compound; space group; system; method; remark; result
hydroxylated monoclinic ZrO2(-111), with 2.3 terminal OH, 2.3 bridging OH and 2.3 H2O per nm²; -; etch step *Zr + *OH + HF(g) → *Zr-F + H2O(g) (HF turning OH into H2O), 1.33 nm² cell; r²SCAN+rVV10; -; new Zr-F bond length in the product 2.03 angstrom
solution-phase reaction HF + Si(SiH₃)₃(SiH₂OH) → SiH₂F(OH) + SiH(SiH₃)₃ (solvent: water); -; undissociated molecules at 1 mol/L in pure water, no explicit solvent; r²SCAN-D4/SMD//B3LYP-D4; "checked against only a few measurements; the continuum hydrates HF too weakly"; change in Gibbs energy on reaction at 25 °C -133.1 kJ/mol
aqueous cleavage of the Si-O bond of Si(C3H7)(OH)2-OSiH3 (a cluster model of a low-k film or a silane's monolayer) by OH⁻; -; 3 further explicit waters, etchant at 1 mol/L, associative path; r²SCAN-D4/SMD//B3LYP-D4; this method missed its lab check; "Gibbs energy change ΔG for forming the prereaction complex from the separated reactants at 25 °C -14.4 kJ/mol; ΔG of TS1 for Si-O bond formation at 25 °C with respect to the separate reactants 46.5 kJ/mol; Gibbs free energy of the intermediate (adduct) relative to the separated reactants at 25 °C 31.8 kJ/mol; ΔG_TS2 relative to the free reactants (Si-O breaking, T = 25 °C) 39.1 kJ/mol; ΔG of the product complex vs. separated reactants (25 °C) -17.9 kJ/mol"
substitutional N at the O site in a-InGaZnO with In:Ga:Zn = 1:1:2; -; at an O site originally bonded to Ga at 1.86 Å, Ga at 1.88 Å, Zn at 1.99 Å, Fermi level at the conduction band minimum, against ½N2 and ½O2; DD-PBE0; "a learned potential made the glass; not checked against measurements, and a related check on crystals missed; a single hole may be bound too weakly; one site in one model"; energy of formation for charge state 0 4.49 eV
LiCu₂Ge; Fm3̄m; r2SCAN structure; LAK; -; Fermi velocity averaged over the Fermi surface 11.3 ×10⁵ m/s
hydroxylated α-Al₂O₃(0001) slab bearing 15.3 bridging OH per square nanometer of surface; -; "band of the bend of OH bonded to two Al (the higher in wavenumber of 2 such; 21 modes per cell), 1.4 nm² cell"; r²SCAN+rVV10; such values missed their lab check in r2SCAN+rVV10; "harmonic vibrational frequency (intensity-weighted average) 928 cm^-1; harmonic wavenumber after deuteration (H → D) 705 cm^-1"
one Ag atom on free-standing graphene with a single C vacancy, at 2% biaxial tension; -; -; r²SCAN+rVV10; not checked against measurements; penetration barrier through the sheet from the landing site 2.39 eV
CaTiO₃ (perovskite, 8 f.u. cell, 1 Si in place of Ti); -; stress-free, space group P-1, pseudocubic axes a ≤ b ≤ c; GGA-PBEsol; the same calculation in r2SCAN+rVV10 missed its lab check; "soft phonon frequency for polarization along a 71 cm^-1; polar soft-mode frequency ω_SM along b 71 cm^-1; ω_soft (E ∥ c) 61 cm^-1; fraction of the a-axis ionic permittivity due to the soft mode 0.18; soft-mode share of the b-axis lattice permittivity 0.38; soft-mode share of the c-axis lattice permittivity 0.67"
Sn substituting for In near the a-Al₂O₃/a-In₃GaZn₂O₈ interface; -; 2.4 Å into the amorphous In3GaZn2O8 from interface 1; HSE; "one site in one model; shallow levels aren't counted"; thermodynamically stable charge state for all Fermi levels in the gap of amorphous In₃GaZn₂O₈ 1 e
amorphous Ga-Zn oxide (Ga:Zn = 2:1); -; "O atom (neighbours Ga at 1.82 Å (which has 4 O), Ga at 1.89 Å (3 O), Zn at 1.99 Å (4 O); 2.87 Å from the defect) at an O vacancy holding one H (charge 0; as H on metal; the missing O was bonded to 2 Ga and 1 Zn; nearest metals Ga at 1.8 Å, Ga at 2.1 Å, Zn at 2.4 Å, Ga at 3.6 Å and Ga at 3.6 Å)"; HSE06 on r²SCAN geometries; "not checked against measurements; a learned potential made the glass; it may ionize in a larger cell; this form is never the stable one in HSE06"; "¹⁷O isotropic hfcc -129 MHz; principal ¹⁷O HFCC (smallest in magnitude) -121 MHz; intermediate-magnitude principal component of the oxygen-17 hyperfine interaction -121 MHz; oxygen-17 principal hyperfine parameter A of largest magnitude -144 MHz"
Ni in place of one Si atom 4.2 Å below the Si-terminated TaSi2(10-12) surface; -; -; RPBE on rescaled rev-vdW-DF2 geometries; the same calculation in rev-vdW-DF2 missed its lab check on pure metals; energy of substituting an atom from ferromagnetic solid nickel for silicon, with the removed atom going to solid silicon 0.96 eV
gaseous ReO(NH2); -; name: amidooxorhenium; binary-encounter-Bethe (BEB) theory on Hartree-Fock orbitals with an ωB97M-V threshold; "not checked against measurements; Hartree-Fock's electronic state may differ from DFT's"; "Maxwellian EII rate coefficient at kT_e = 2 eV 3.8e-16 m³/s; Maxwellian EII rate coefficient at kT_e = 3 eV 2.5e-15 m³/s; Maxwellian EII rate coefficient at kT_e = 5 eV 1.4e-14 m³/s; Maxwellian EII rate coefficient at kT_e = 10 eV 6.5e-14 m³/s"
gas-phase reaction Ru(EtCp)(dmpd) + Si(NH2)4 → Ru(NHSi(NH2)3)(EtCp) + Hdmpd; -; "second reactant: a molecular model of an amino group; surface modeled: silicon nitride; Hdmpd: 2,4-dimethyl-1,3-pentadiene, dmpd: 2,4-dimethylpentadienyl"; ωB97X-D3(BJ); -; "new H–C bond length in the second product 1.10 angstrom; H–C Mayer bond order in the second product (new bond) 0.96"
amorphous indium gallium zinc oxide with an atomic ratio of In:Ga:Zn = 2:1:1; -; 99 O atoms, defect-free, quenched sample 4; r²SCAN; "not checked against measurements; a learned potential made the glass"; "initial-state contribution to the oxygen 1s binding-energy shift, averaged over the 3 sites bonded to 2 gallium and 1 zinc atoms and referenced to the average of all oxygen sites 0.33 eV; initial-state contribution to the oxygen 1s binding-energy shift, averaged over the 13 sites bonded to 2 indium and 1 gallium atoms and referenced to the average of all oxygen sites -0.06 eV; initial-state contribution to the oxygen 1s binding-energy shift, averaged over the 3 sites bonded to 2 indium and 2 gallium atoms and referenced to the average of all oxygen sites 0.47 eV; mean initial-state O 1s BE of the 11 atoms with a first shell of 2 In, 1 Ga and 1 Zn minus that of all O atoms 0.18 eV; initial-state contribution to the oxygen 1s binding-energy shift, averaged over the 7 sites bonded to 2 indium and 1 zinc atoms and referenced to the average of all oxygen sites -0.44 eV; initial-state contribution to the oxygen 1s binding-energy shift, averaged over the 11 sites bonded to 2 indium and 2 zinc atoms and referenced to the average of all oxygen sites -0.06 eV"
bcc wolfram; -; V_{W}-mediated Zn_{W} diffusion, path: the lowest for long-range travel; r²SCAN; -; migration barrier 2.07 eV
polar orthorhombic (Pca21) ZrO₂ with Ca on 3.12% of the cation sites and compensating vacancies on 1.56% of the O sites; -; (111) film at +2% biaxial strain, one quasi-random Zr31CaO63 cell, single domain, axis 1 the long one and 3 along the polarization as counted from fluorite; GGA-PBEsol; not checked against measurements; "stiffness coefficient C11 280 GPa; stiffness coefficient C22 349 GPa; stiffness coefficient C33 352 GPa; stiffness coefficient C23 114 GPa; stiffness coefficient C13 85 GPa; stiffness coefficient C12 109 GPa"
Li-Hf co-doped wurtzite AlN with 12.5% Li and 25% Hf on the cation sites; -; stress-free, one quasi-random Al30Hf12Li6N48 cell; r²SCAN+rVV10; this method missed its lab check; k_t² 31.6 %
uncovered (111) face of CoSi₂ with a terminal silicon–cobalt–silicon trilayer; -; "B atom (in B2H5; bonded to 4 H and B) of reacted B2H6 (split into B2H5 (on Co and Si) and H (on Co)), coverage 0.91 per nm²"; r²SCAN ΔSCF on r²SCAN+rVV10 geometries; "its lab check passed, but had no case like this; other products may be lower"; B 1s core-electron binding energy (CEBE) from E_F on a scale anchored to one measured line 189.44 eV
gaseous SnH2(PMe3); -; name: dihydrido(trimethylphosphine)tin; PBE0-D3(BJ)//ωB97X-D3(BJ); not checked against measurements; "IE_v 7.29 eV; adiabatic IP 6.70 eV; AEA (anion consists of loosely bound fragments) 0.24 eV; E(neutral) − E(anion) at the optimised anion geometry (weakly bound fragments) 1.47 eV"
gas-phase dissociative ionization e⁻ + TaCl5(NHMe2) → TaCl4(NHMe2)⁺ + Cl + 2 e⁻; -; -; ωB97M-V//ωB97X-D3(BJ); not checked against measurements; thermochemical threshold E_th(0 K) 10.28 eV
hexagonal ZnO (P63mc) with B substituting for 2.78% of the Zn atoms (1.2×10²¹ cm⁻³); -; periodic array of neutral dopants, at the undoped r2SCAN lattice, no spin-orbit coupling; HSE06 on r²SCAN geometries; not checked against measurements; "free electrons per dopant 1; calculated band gap of the pristine host 2.514 eV"
H₂O on the bare (101) surface of anatase TiO₂; -; coverage 0.86 per nm², intact; RPBE-D3//r²SCAN+rVV10; -; E_ads (negative for stable adsorption) -0.85 eV
gaseous PCl2(NHMe)⁻; -; doublet, in loosely held pieces, anion of: dichloro(methylamino)phosphine; ωB97X-D3(BJ); -; "minimum P-Cl distance 2.132 angstrom; R_P–N 1.632 angstrom"
surface step Si₃H₈* + F* ⟶ SiH₃SiH₂SiH₂* + HF* on tetragonal MoSi₂(112) terminated by Si; -; -; r²SCAN+rVV10//rev-vdW-DF2; the same calculation in rev-vdW-DF2 missed its lab check; reaction barrier referenced to the separately adsorbed reactants 2.06 eV